C1 F1 La1 O3 (P-62m, no. 189), +3.6% shear strain between [0001] and [11-20] / GGA-PBEsol / static dielectric constant 14.2
Cs2 Li2 Se1 Te1 (P4mm, no. 99) / GGA-PBEsol / static dielectric constant 9.4
Ca1 O6 Te1 Zn2 (R3, no. 146) / GGA-PBEsol / static dielectric constant 16.5
Na4Ba3SrAs4 (P-43m) / r²SCAN / static dielectric constant 10.2
half-Heusler TiPtGe (F-43m), +1.5% biaxial strain in the (110) plane / r²SCAN / static dielectric constant 23.1
Lu2BiPO8 (C2) / r²SCAN / static dielectric constant 15.8
LiYS2 (lithium yttrium sulfide) (R-3m, no. 166) / GGA-PBEsol / static dielectric constant 17.7
LuYTa2O8 (lutetium yttrium tantalum oxide) (P2, no. 3), on the lattice of LaYTa2O8 / GGA-PBEsol / static dielectric constant 28.8
Ba2Cu2Cd2S5 (barium copper cadmium sulfide) (C2/m, no. 12), -1% uniaxial strain along [001] / GGA-PBEsol (remark: doubtful) / static dielectric constant 16.2
Na2InAlS4 (sodium indium aluminum sulfide) (I-4, no. 82) / r²SCAN / static dielectric constant 7.2
Cs2Bi2O5 (cesium bismuth oxide) (P1, no. 1), -1.5% uniaxial strain along [100] / GGA-PBEsol / static dielectric constant 12.9
B6NP5 (Pmm2) / GGA-PBEsol (remark: doubtful) / static dielectric constant 10.7